Simulation summary

## (001) CrAl8 surface (I4/mmm), d_slab = 7.8 Å
HSE06 results
remark: doubtful
spin polarisation near the Fermi level: 3.43 %

## (100) Cd2HgTe3 surface (Imm2), d_slab = 9.2 Å
r2SCAN+D3(BJ)-ATM+SOC results
remark: doubtful: it includes the strain energy of another functional's geometry
surface energy: 0.31 J/m²

## Ti2WCu (P4/mmm), Ti_Cu^0, 32-atom cell, chemical potentials of the pure elements
r²SCAN results
formation energy: 0.61 eV

## MgLa3In12 (P4/mmm), Ba_La (site 1 of 2), site fraction 1/6
PBEsol results
substitution energy: 0.98 eV